Computed values

CaAuAs in P-6m2 (+2.4% uniaxial strain along [1-100]) was studied in HSE12s, where its density of electronic states g(E) within roughly 0.2 eV on either side of the Fermi level equals 0.178 states/eV per atom and its mean carrier speed at the Fermi energy equals 5.230 10⁵ m/s.